Calculated properties

| crystal | symmetry | method | energy of mixing from MnCo3Al2 and VCo3Al2 in the P4/mmm structure [meV/atom] | Poisson's ratio (Hill average) | longitudinal speed of sound in a polycrystal [km/s] | transverse speed of sound in a polycrystal [km/s] | elastic Debye temperature [K] |
|---|---|---|---|---|---|---|---|
| MnVCo6Al4 | I4/mmm | PBEsol | -18.88 | 0.280 | 7.013 | 3.879 | 572.9 |